DFT results

According to r2SCAN+rVV10//rev-vdW-DF2, the step Ru(CH2C(CH)CH2)* → Ru* + CH2C(CH)CH2* on the Al/Ru-terminated RuAl(110) surface (remark: this method puts whole depositions too far uphill; the slab's lower magnetic state isn't used) has a reaction energy relative to isolated adsorbed species, without coadsorbate interactions of 0.56 eV.

According to harmonic transition-state theory on r2SCAN+rVV10//rev-vdW-DF2, the reaction N2H4* → 2 NH2* on Ru(10-15) precovered with 1.2 chd per nm² (1.69 nm² cell, chd: 1,3-cyclohexadiene) (remark: the same calculation in rev-vdW-DF2 missed its lab check on clean surfaces' barriers; any barrier to entering the layer is left out) has a log10 of the reactive uptake coefficient at 300 °C, excluding site blocking by the layer of 0.0.

At the HSE06 ΔSCF on r2SCAN geometries level, a complex of Cl replacing Se and Li replacing Zn in zincblende zinc(II) selenide [F-43m, no. 216] (charge 0, atom: Se with 3 Zn at 2.41 to 2.42 Å and 1 Li at 2.48 Å, 2.5 Å from the defect) (remark: such values missed their lab check, which had only other elements) shows a Se 3d binding energy shift with respect to the pristine bulk of -0.43 eV.

According to ωB97M-V/SMD//B3LYP-D4, the aqueous cleavage of the Ti-N bond of TiF3-NH2 (a cluster model of the oxidised surface of a nitride of Ti) by OH⁻ (3 further explicit waters, etchant at 1 mol/L, hydrolysis) (remark: this method missed its lab check; the metal has fewer neighbors than in many solids, so may react far more easily than its film; the metal may hold too few waters; ωB97M-V's barriers on metals are below measured ones) has a gas-phase electronic contribution to ΔG‡ at 25 °C of 57.9 kJ/mol, a continuum solvation component of the Gibbs free energy barrier at 25 °C of -26.3 kJ/mol, a zero-point component ΔE_ZPE of the Gibbs activation energy at 25 °C of -4.1 kJ/mol, a thermal enthalpy part of the Gibbs energy barrier at 25 °C of -1.1 kJ/mol and an entropic component of the activation free energy (−TΔS, 25 °C) of 2.7 kJ/mol.

According to r2SCAN on HSE06 geometries, Co replacing Ti in rutile titania (charge -1, spin 2, about D2h symmetry, nucleus: Ti with 6 O at 1.90 to 1.99 Å, 2.93 Å from the atom with the most spin, mean of 2 alike) (remark: the ground state is unsure) has an integrated spin magnetization in the atom's Voronoi volume of -0.002 electrons.

At the optB88-vdW//rev-vdW-DF2 level, the reaction Cu(hfac)(cod)(g) + 2 AlH3(N(CH3)3)(g) → CuAl(s) + AlH2(hfac)(g) + cod(g) + 2 N(CH3)3(g) + 2 H2(g) (cod: 1,5-cyclooctadiene, hfac: hexafluoroacetylacetonate) (remark: this method missed its lab check, putting depositions too far uphill) shows an electronic energy change of the reaction, ΔE of -1.12 eV, a ΔG at 200 °C with each gas at 1 bar of -3.18 eV, a ΔG at 300 °C with each gas at 1 bar of -3.58 eV and a ΔG at 400 °C with each gas at 1 bar of -3.97 eV.

According to DFT-r2SCAN, a Zn atom (with a share of the trapped electrons; neighbours O at 1.98, 2.17 and 2.20 Å; nearest metal In at 2.58 Å; 1.57 Å from the defect) at an O vacancy with one H 3.0 Å away (charge -1; as H on metal; the missing O was bonded to 1 In, 1 Ga and 1 Zn; the metals nearest to the vacant site are Zn at 1.6 Å, In at 2.0 Å, Ga at 2.5 Å, Zn at 3.1 Å and Zn at 3.5 Å) in InGaZnO4 (amorphous, quench rate = 270 K/ps) (remark: not checked against measurements; a learned potential made the glass; it may ionize in a larger cell; metals trap two of the electrons, and in HSE06 such forms are almost never as stable as charge +1; includes a lasting rearrangement of the glass; without the cell's charged background, about 0.2 eV higher per unit of positive charge; with the core hole its sign may differ) has an initial-state Zn 1s core-level shift (CLS) from the mean Zn binding energy in the defect-free film of 0.67 eV and an initial-state Zn 1s core-level binding energy shift relative to the same atom in the defect-free structure of 0.59 eV.

At the r2SCAN on HSE06 geometries level, a complex of Cd replacing Ga and Si replacing Ga in wurtzite gallium(III) nitride [P6_3mc, no. 186] (charge +1, spin 1/2, about C1 symmetry, nucleus: N with 3 Ga at 1.90 to 1.93 Å and 1 Cd at 2.13 Å, 3.53 Å from the atom with the most spin) shows an e²Qq/h (¹⁴N) of 0.62 MHz and an integrated spin magnetization in the atom's Voronoi volume of 0.073 electrons.

According to harmonic transition-state theory on r2SCAN+rVV10//rev-vdW-DF2, the elementary step HCOOH* → COOH* + H* on PF3-covered Mo(110) with 3.6 preadsorbed PF3 per nm² (A = 1.12 nm²) (remark: the same calculation in rev-vdW-DF2 missed its lab check on clean surfaces' barriers) has a log10 of the forward rate coefficient in s⁻¹ at 200 °C of 10.0, a log10 of the forward rate coefficient in s⁻¹ at 300 °C of 10.7, a log10 of the forward rate coefficient in s⁻¹ at 400 °C of 11.2 and a log10 kb (s⁻¹ per site, unit coverages) at 300 °C of 5.6.

At the harmonic transition-state theory on RPBE//rev-vdW-DF2 level, the reaction I2* → 2 I* on N-terminated ε-TaN(10-11) (remark: no saddle, as the path falls straight to the products; a reactant or product has no intact minimum) shows a log10 kb (s⁻¹ per site, unit coverages) at 300 °C of -22.6.

At the rev-vdW-DF2 level, Cl_ad on the Si-terminated NbSi2(10-12) slab already bearing 3.9 N(CH3)2 adsorbates per nm² (A = 1.53 nm²) (remark: this method missed its lab check on clean surfaces; the surface itself rearranges) shows an adsorption energy, with more negative values meaning stronger binding of -3.65 eV and a ΔE_ads relative to the clean surface (positive = weaker adsorption) of 0.08 eV.

According to DFT-r2SCAN, wz-GaN:Zn,Sn with 25% Zn and 25% Sn as percentages of all cation sites (cell and ions relaxed to zero stress, single Ga24Zn12Sn12N48 SQS cell) (remark: not checked against measurements; the gap is narrow, which makes responses unsure) has an electromechanical coupling factor kt² of 2.3 %.